Computed values

Formula & System & Method & Remark & Charge state with minimum formation energy at the GaN VBM [e] & Thermodynamically stable charge state at E$_F$ = E$_{CBM}$ in GaN [e] \\
\hline
oxygen vacancy near the interface of (1$\bar{1}$00)-oriented GaN with SiO$_2$ & distance to interface 1 = 3.9 Å, in a-SiO$_2$, Si coordination number 2 & TASK & one site in one model; shallow levels aren't counted & 2 & 0.00 \\